Simulation summary

compound	symmetry	system	theory	remark	result
NbRhAs2 (001) surface	Pnma	12.7 Å film	PBEsol	-	DOS within ~0.2 eV of EF 0.727 states/eV per atom
NiCu4 (101) surface	I4/mmm	5.0 Å film	HISS	-	DOS within ~0.2 eV of EF 0.306 states/eV per atom
CeSbTe (001) surface	P4/nmm	9.0 Å film	PBEsol+SOC	-	DOS within ~0.2 eV of EF 3.029 states/eV per atom; largest local magnetic moment (spin contribution) 0.536 μ_B; magnitude of the largest atomic orbital magnetic moment 0.766 μ_B
Ru2Co2NiAl5	-	(11-20) film, about 8 Å thick (on the ordered crystal's own axes)	HSE06	-	DOS within ~0.2 eV of EF 0.351 states/eV per atom
MnNi5	P-62m	-	PBEsol	-	DOS within ~0.2 eV of EF 1.432 states/eV per atom; electron spin polarization in an energy window around EF -26.30 %; Hill-averaged shear modulus GH 89.76 GPa; isotropic Young's modulus in the Voigt–Reuss–Hill (VRH) scheme 234.3 GPa; elastic stiffness coefficient c11 322.7 GPa; elastic stiffness coefficient c12 142.2 GPa
Cu8GaAl2 (100) surface	P-1	7.1 Å film	PBEsol	doubtful	DOS within ~0.2 eV of EF 0.389 states/eV per atom
Ag2V3S6Se (10-10) surface	P-62m	4.7 Å film	r2SCAN+rVV10	-	DOS within ~0.2 eV of EF 0.534 states/eV per atom
Ba4Mg5La	P4/mmm	(110) surface, 8.9 Å film	r2SCAN	-	DOS within ~0.2 eV of EF 1.185 states/eV per atom
Ni2AgAl3	P3m1	(11-20) surface, 6.9 Å film	r2SCAN	doubtful	DOS within ~0.2 eV of EF 0.494 states/eV per atom
TiW (110) surface	Cmme	3.9 Å film	r2SCAN	-	DOS within ~0.2 eV of EF 1.627 states/eV per atom
VNi2Ge	-	film, in (010) orientation,, about 8 Å thick (on the ordered crystal's own axes)	SOGGA	-	DOS within ~0.2 eV of EF 0.805 states/eV per atom
MgPdGa (100) surface	Pnma	8.7 Å film	LDA	-	DOS within ~0.2 eV of EF 0.444 states/eV per atom
Ti2MnIn	P4/mmm	(110) surface, 8.5 Å film	LDA	-	DOS within ~0.2 eV of EF 0.823 states/eV per atom
V2W5	C2/m	(001) surface, 20.6 Å film	HSE06	-	DOS within ~0.2 eV of EF 0.460 states/eV per atom
BaIrO5 (001) surface	P-1	13.2 Å film	MS-PBEl	-	DOS within ~0.2 eV of EF 0.685 states/eV per atom
YbZnSn (10-10) surface	P6_3mc	15.9 Å film	PBEsol	doubtful	DOS within ~0.2 eV of EF 2.920 states/eV per atom
Mg6RhAg (100) surface	I4/mmm	6.8 Å film	r2SCAN	doubtful	DOS within ~0.2 eV of EF 0.322 states/eV per atom
TiV2C2	R-3m	(11-20) surface, 8.8 Å film	r2SCAN	-	DOS within ~0.2 eV of EF 0.565 states/eV per atom
MgVN2	R-3m	-	LDA	-	DOS within ~0.2 eV of EF 0.584 states/eV per atom; average Fermi velocity 2.758 10⁵ m/s; electron spin polarization in an energy window around EF 14.31 %; largest local magnetic moment (spin contribution) 0.275 μ_B
MgLa2Y (100) surface	I-4m2	4.9 Å film	HISS	-	DOS within ~0.2 eV of EF 1.038 states/eV per atom
MoPt3	Pmmm	(110) surface, 9.0 Å film	r2SCAN	-	DOS within ~0.2 eV of EF 0.864 states/eV per atom
SrSc2In3 (101) surface	P4/mmm	3.5 Å film	HSE06	-	DOS within ~0.2 eV of EF 1.025 states/eV per atom
V2W (10-10) surface	P-3m1	14.7 Å film	HSE06	-	DOS within ~0.2 eV of EF 0.874 states/eV per atom
BaSrIn	-	film, in (110) orientation,, about 14 Å thick, with Ca for the outermost Ba	HSE06	-	DOS within ~0.2 eV of EF 1.123 states/eV per atom
nickel monosilicide (NiSi)	-	film, in (001) orientation,, about 8 Å thick, with Co for the outermost Ni	PBEsol	-	DOS within ~0.2 eV of EF 0.418 states/eV per atom
W5Mo4	-	film, in (100) orientation,, about 9 Å thick	MGGAC	-	DOS within ~0.2 eV of EF 0.993 states/eV per atom
YbHg3	P63/mmc	(10-10) surface, 11.2 Å film	mBEEF	doubtful	DOS within ~0.2 eV of EF 0.379 states/eV per atom
Cr2Rh5	-	film, in (001) orientation,, about 10 Å thick ({11-23} on the underlying hexagonal axes), with Au for the outermost Rh	N12	doubtful	DOS within ~0.2 eV of EF 1.227 states/eV per atom; electron spin polarization in an energy window around EF 5.46 %; largest local magnetic moment (spin contribution) 2.514 μ_B
CaAuAl	P4/nmm	-	HSE06	-	DOS within ~0.2 eV of EF 0.416 states/eV per atom
TiWMoAl (110) surface	F-43m	8.8 Å film	LDA	-	DOS within ~0.2 eV of EF 0.777 states/eV per atom
LaRhSn	P-62m	(10-10) surface, 6.4 Å film	r2SCAN	-	DOS within ~0.2 eV of EF 0.611 states/eV per atom
ZrIr (001) surface	Cmcm	8.6 Å film	PBEsol	-	DOS within ~0.2 eV of EF 0.763 states/eV per atom